Computed values

Compound	Case	Theory	Remark	Result
stack of α-In2Se3-type Ga2Se3 (fourfold side down), α-In2Se3-type Ga2Se3 (fourfold side up) and α-In2Se3-type Ga2Se3 (fourfold side down) (bottom to top) in AbBcA BaCcB CaAbC stacking	sites lettered from the bottom, anions in capitals	r²SCAN+rVV10	not checked against measurements	top of the valence band at 0.32 of the distance from Γ to M referred to the vacuum level above -6.340 eV; layer-resolved VBM weight (layer 1, numbered bottom to top) 71 %; layer-resolved VBM weight (layer 2, numbered bottom to top) 28 %; layer-resolved VBM weight (layer 3, numbered bottom to top) 0.00 %; conduction band minimum at Γ relative to the top vacuum level -5.147 eV; CBM weight on layer 1 from the bottom 15 %
parallel-stacked ZrS2 (top)/GaSe (bottom) bilayer in the AbbA CaB configuration	sites lettered from the bottom, anions in capitals, strained to a common lattice	rev-vdW-DF2 with spin-orbit coupling	not checked against measurements	VBM relative to the vacuum level above (at 0.14 of the way from Γ to K) -5.951 eV; layer-resolved VBM weight (layer 1, numbered bottom to top) 89 %; layer-resolved VBM weight (layer 2, numbered bottom to top) 11 %; E_C(M) − E_vac,top -5.421 eV; CBM weight on layer 1 from the bottom 1 %; CBM weight on layer 2 from the bottom 99 %
an antiparallel bilayer of HfSe2 on ZrSe2 in AbC AcB stacking	sites lettered from the bottom, anions in capitals, strained to a common lattice	optB86b-vdW	not checked against measurements	valence band edge E_v relative to the vacuum above the top surface -5.542 eV; conduction band minimum relative to the top vacuum level -5.205 eV
PtSe2 (top)/HfSe2 (bottom) bilayer with antiparallel alignment and AbC AcB stacking	sites lettered from the bottom, anions in capitals, strained to a common lattice	optB86b-vdW	not checked against measurements	valence band edge E_v relative to the vacuum above the top surface -5.638 eV; conduction band minimum relative to the top vacuum level -5.193 eV